DFT-PBEsol run on Ba4SrO5 (I4/m), +3.38% shear strain between [110] and [001] (remark: without LO-TO splitting) finished: highest optical phonon frequency at Γ = 301 1/cm
DFT-HSE06 run on Mg2HfS3O (Cm, no. 8) (remark: without LO-TO splitting) finished: highest optical phonon frequency at Γ = 546 1/cm
DFT-r2SCAN run on Cd3ZnTe3S (Pmm2), +2% uniaxial strain along [001] (remark: without LO-TO splitting) finished: highest optical phonon frequency at Γ = 252 1/cm
PET-MAD-S 1.6 (machine-learned potential) run on LaTa2Ir2 (I4/mmm) (remark: without LO-TO splitting) finished: highest optical phonon frequency at Γ = 161 1/cm
Stillinger-Weber (force field) run on ordered CdS0.8Se0.2 (R3m, no. 160), at 2 gigapascals (remark: without LO-TO splitting) finished: highest optical phonon frequency at Γ = 388 1/cm
r2SCAN+rVV10 run on K2MoBr6 (R-3, no. 148) (remark: without LO-TO splitting) finished: highest optical phonon frequency at Γ = 239 1/cm
DFT-PBEsol run on Ta4MoW5 (P4/mmm) (remark: without LO-TO splitting) finished: highest optical phonon frequency at Γ = 254 1/cm
DFT-r2SCAN run on ordered Mg0.25Cd0.75S0.5Te0.5 (P3m1, no. 156) (remark: without LO-TO splitting) finished: highest optical phonon frequency at Γ = 362 1/cm